Simulation summary

HSE run on orthorhombic Rb3TaS2Se2 in Fmm2, No. 42, neutral rubidium vacancy (next to 4 S and 2 Se), supercell of 32 atoms finished: M_tot per cell = 1 μB, largest on-site spin moment = 0.149 μB
rVV10 run on monoclinic SnTiNb2S8 in C2, No. 5, substitutional silver impurity at the tin site, substituted fraction x = 1/4 finished: substitution energy E_sub = 0.86 eV